Calculated properties

When a 2D slab of AgBiP2Se6 [R-3] (layer count 1) is calculated with r²SCAN+D3(BJ) (remark: doubtful), the CBM depth below vacuum is 3.97 eV.
We ran r2SCAN on Ag2Al2Ba2GaSn3 [C2] and found that its D(E) averaged from about 0.4 eV below to about 0.4 eV above EF is 0.343 states/eV per atom and its BaAgAlGa2–BaAgAlSn2 mixing energy (Imm2 endmembers as reference) is -8.517 meV per atom.
When Ba2Cd4Ge3Li4Si [Cm] is calculated with PBEsol, the mean separation ⟨d⟩ between germanium and its 10 closest neighbors is 3.009 angstrom and the mean separation ⟨d⟩ between silicon and its 10 closest neighbors is 2.991 angstrom.
We ran r2SCAN on the (11-20) facet of intermetallic CaCu2Al [R3m] (slab thickness = 10.4 Å) and found that its workfunction is 3.80 eV.
We ran HSE06 on neutral titanium on the vanadium site (Ti_{V}) in strontium titanium vanadium oxide (SrTiVO5) [C2/c] (32-site supercell) (remark: doubtful: differences from other cells or methods may come from unequal k-meshes, smearings or other settings) and found that its largest local spin magnetic moment μ_spin is 0.769 Bohr magnetons.
We ran DD-RSH-CAM on a neutral fluorine vacancy defect (Vac_{F}) in strontium tin fluoride (SrSnF6) [R-3] (32-site supercell) (remark: doubtful) and found that its computed largest eigenvalue gap in the neighborhood of the Fermi level is 5.658 eV.
When indium tin oxide (In2SnO5) [Cmcm] is calculated with LDA, the average electron effective mass is 0.20 mₑ.
When MgPtAgGa [F-43m] is calculated with r²SCAN+SOC (remark: doubtful), the D(E) averaged from about 0.4 eV below to about 0.4 eV above EF is 0.307 states/eV per atom.
We ran BEEF-vdW on the (001) facet of A15 iron (slab thickness = 11.6 Å) (remark: doubtful: it includes the strain energy of another functional's geometry) and found that its surface energy σ is 2.29 J/m2. As measured, Fe (Im-3m) has a mean surface energy of 1.95 J/m² (in ultra high vacuum or helium).
When intermetallic Y2ZnIn [Fm-3m] is calculated with LDA (remark: doubtful: it includes the strain energy of another functional's geometry), the E_form is -0.47 eV atom⁻¹.
We ran r2SCAN on Ti4CoNi3Si4 [Pm] and found that its D(E) averaged from about 0.4 eV below to about 0.4 eV above EF is 0.608 states/eV per atom and its TiCoSi–TiNiSi mixing energy (Pnma endmembers as reference) is 4.930 meV per atom.
We ran r²SCAN+SOC on scandium zirconium sulfide (ScZrS) [P4/nmm] and found that its D(E) averaged from about 0.4 eV below to about 0.4 eV above EF is 0.781 states/eV per atom.
When sodium indium iodide (NaIn2I3) [Immm] is calculated with PBEsol, the average electron effective mass is 0.34 mₑ.
We ran LDA on a thin (001)-oriented layer of intermetallic Fe3Pt2 (thickness ≈ 9 Å, indexed as {100} in the underlying cubic cell, Co substituted for the outermost Fe) and found that its net spin moment is 1.47 Bohr magnetons per atom.
When a thin (100)-oriented layer of SbSiTi (roughly 9 angstroms thick, using the ordered phase's crystallographic axes, outermost titanium atoms replaced by vanadium) is calculated with PBEsol, the nearest-neighbor distance averaged over all atoms is 2.613 angstrom, the out-of-plane distance between the outermost atoms is 7.413 angstrom and the distance from a substituted site to the nearest host atom in the film is 2.479 angstrom.
We ran rev-vdW-DF2 on the (10-10) facet of intermetallic MgSn5 [P-62m] (slab thickness = 4.9 Å) (remark: doubtful) and found that its D(E) averaged from about 0.2 eV below to about 0.2 eV above EF is 0.737 states/eV per atom.
We ran r²SCAN+D3(BJ) on neutral interstitial hydrogen (H_{i}) in calcium fluoride (CaF2) [P-62m] (fluorine-rich, 27 atoms/cell) and found that its defect formation enthalpy ΔHf is 3.13 eV.
When a 2D slab of tin sesquioxide (Sn2O3) [R-3] (2L) is calculated with sX-LDA, the computed VBM–CBM gap is 3.18 eV.
When a neutral native oxygen interstitial (O_{i}) in CdKN3O6 [R3] (33-atom cell, chemical potentials of the pure elements) is calculated with PBEsol, the defect formation enthalpy ΔHf is -0.49 eV.
When the (110) facet of intermetallic Y2IrNi [Fm-3m] (slab thickness = 11.9 Å) is calculated with HSE06, the computed VBM–CBM gap is 0.00 eV.
We ran PBEsol on intermetallic Co3Al [I4/mmm] and found that its bulk elastic modulus is 204 GPa.
When intermetallic NbVRu2 [P4/mmm] is calculated with PET-MAD-S 1.6 (machine-learned potential), the C44 is 37.16 GPa, the Poisson's ratio νH in the Hill approximation is 0.374, the longitudinal sound speed in the polycrystalline material is 5.175 km s⁻¹, the aggregate shear-wave velocity VS is 2.323 km s⁻¹ and the elastic Debye temperature θD is 318.3 K.
When Ti substituting for Zr in Zr2PdAl3 [R-3m] (1 in 8) is calculated with r²SCAN+SOC, the D(E) averaged from about 0.4 eV below to about 0.4 eV above EF is 0.809 states/eV per atom.
We ran r2SCAN on the (110) facet of intermetallic Fe4PtPd2Ni3 [P4mm] (slab thickness = 7.4 Å) and found that its nearest-neighbor distance averaged over all atoms is 2.464 angstrom, its slab thickness between the outermost nuclei is 5.903 angstrom and its shortest nearest-neighbor distance is 2.373 angstrom.
When a neutral phosphorus vacancy defect (Vac_{P}) (site 6 of 7) in Al6BP7 [R3m] (42-atom cell, chemical potentials of the pure elements) is calculated with HSE06 (remark: doubtful: it includes the strain energy of another functional's geometry), the defect formation enthalpy ΔHf is 4.50 eV.
We ran PET-OMat-S (machine-learned potential) on AsCdPbSb [Cm] and found that its cell volume per atom is 34.3 Å³ per atom.
We ran r2SCAN on the (0001) surface of C40 NbSi2 [P6222] (8.8 Å film) and found that its D(E) averaged from about 0.2 eV below to about 0.2 eV above EF is 0.722 states/eV per atom.
We ran HSE06 on the (11-20) facet of tantalum cobalt nickel silicide (TaCoNiSi3) [R3m] (slab thickness = 3.9 Å) and found that its workfunction is 4.46 eV.
We ran WC on the (001) facet of barium nickel oxide (Ba2NiO4) [I4/mmm] (slab thickness = 12.9 Å) and found that its workfunction is 2.57 eV.
When neutral tellurium on the tungsten site (Te_{W}) (site 1 of 2) in tungsten titanium molybdenum telluride (W2TiMoTe8) [Pmm2] (24-site supercell) is calculated with HSE06, the D(E) averaged from about 0.4 eV below to about 0.4 eV above EF is 0.368 states/eV per atom.
When Cd3STe4Zn2 [P1] is calculated with r2SCAN, the computed VBM–CBM gap is 1.31 eV.
When the (110) facet of Mg2O8Si3 [C2/m] (slab thickness = 4.7 Å) is calculated with HSE06, the computed lowest direct band-gap energy E_dir is 6.189 eV.